Simulation summary

RPBE run on interstitial O at the asymmetric 35.4° grain boundary (1 -4 1)/(-11 -4 5) (Σ27) in bcc W, site ranked 29 of 88 from the most stable by a learned potential, 0.78 solute atoms per nm² (remark: not checked against measurements; the solute changed the boundary's structure) finished: solute segregation energy with respect to the most stable solute site in bulk W (negative for attraction) = -2.23 eV